Computed values

trigonal Mo$_{2}$SiSe$_{2}$S$_{4}$ [P$\bar{3}$m1, #164], temperature: 300 by Boltzmann equation in r2SCAN+rVV10 => mean lattice thermal conductivity in r2SCAN (with dispersion forces for layers and chains) at 300 K 37.1 W/(m K), lattice thermal conductivity in its worst direction at 300 K by the Boltzmann equation in r2SCAN 1.06 W/(m K), ratio of the best direction's lattice thermal conductivity to the worst's at 300 K by the Boltzmann equation in r2SCAN 51.99, mean width of the phonons, as a share of their frequency, at 300 K by the Boltzmann equation in r2SCAN 0.40 %, share of the lattice thermal conductivity that is tunnelling between modes at 300 K by the Boltzmann equation in r2SCAN 0.00 %
trigonal Mo$_{2}$SiS$_{6}$ [P$\bar{3}$m1, #164], temperature: 300 by Boltzmann equation in r2SCAN+rVV10 => mean lattice thermal conductivity in r2SCAN (with dispersion forces for layers and chains) at 300 K 50.6 W/(m K), mean width of the phonons, as a share of their frequency, at 300 K by the Boltzmann equation in r2SCAN 0.40 %, share of the lattice thermal conductivity that is tunnelling between modes at 300 K by the Boltzmann equation in r2SCAN 0.00 %